Formula & Case & Theory & Remark & Result \\
\hline
thermal ALD of TaSi$_2$ on Si-terminated TaSi$_2$(10-12) using TaCl$_5$ and then Si$_3$H$_8$ & doses: 10 Pa for 2 s then 100 Pa for 10 s, with 5 s purges & a mean-field microkinetic model on r2SCAN+rVV10//rev-vdW-DF2 (worse than guessing on published processes) & this model missed its lab check; some by-products' volatility is assumed; saturation is unsure, as dense layers rebuild the surface; no growth of TaSi2; that may be false, as this functional puts deposition too far uphill & net Si growth per cycle (100 °C) 0.00 atoms/nm²; net Ta growth per cycle (100 °C) 0.00 atoms/nm²; net Si growth per cycle (200 °C) 0.00 atoms/nm²; net Ta growth per cycle (200 °C) 0.00 atoms/nm²; net Si growth per cycle (300 °C) 0.16 atoms/nm²; net Ta growth per cycle (300 °C) 0.082 atoms/nm² \\
WCl$_5$/Si$_2$H$_6$ thermal ALD of WSi$_2$ (WCl$_5$ dosed first) on Si-terminated t-WSi$_2$(112) (t = tetragonal) & doses: 10 Pa for 2 s then 100 Pa for 10 s, with 5 s purges & a mean-field microkinetic model on RPBE//rev-vdW-DF2 (worse than guessing on published processes) & this model missed its lab check; some by-products' volatility is assumed; saturation is unsure, as dense layers rebuild the surface; no growth of WSi2; that may be false, as this functional puts deposition too far uphill; not yet steady & net Si growth per cycle (100 °C) -0.012 atoms/nm²; net W growth per cycle (100 °C) 0.00 atoms/nm²; net Si growth per cycle (200 °C) -0.038 atoms/nm²; net W growth per cycle (200 °C) 0.033 atoms/nm² \\
thermal ALD of TiSi2 on Si-terminated C54-TiSi2(111) from TiCpCl3, then SiHCl3, then H2 & doses: 10 Pa for 2 s then 100 Pa for 10 s then 100 Pa for 10 s, with 5 s purges & a mean-field microkinetic model on optB88-vdW//rev-vdW-DF2 (worse than guessing on published processes) & this model missed its lab check; the model has no sink for the precursor's carbon, so any that stays limits growth; saturation is unsure, as dense layers rebuild the surface; no growth of TiSi2, with solid TiCl3 favoured; that may be false, as this functional puts deposition too far uphill; not yet steady & net Si growth per cycle (100 °C) -0.010 atoms/nm²; net Ti growth per cycle (100 °C) 0.00 atoms/nm² \\
thermal ALD of TiSi on Si-terminated TiSi(210) (axes b < c < a) from TiI4, then SiH4 & doses: 10 Pa for 2 s then 100 Pa for 10 s, with 5 s purges & a mean-field microkinetic model on r2SCAN+rVV10//rev-vdW-DF2 (worse than guessing on published processes) & this model missed its lab check; some by-products' volatility is assumed; no growth of TiSi; that may be false, as this functional puts deposition too far uphill & net Si growth per cycle (100 °C) 0.00 atoms/nm²; net Ti growth per cycle (100 °C) 0.00 atoms/nm²; net Si growth per cycle (200 °C) 0.00 atoms/nm²; net Ti growth per cycle (200 °C) 0.00 atoms/nm²; net Si growth per cycle (300 °C) 0.00 atoms/nm²; net Ti growth per cycle (300 °C) 0.00 atoms/nm² \\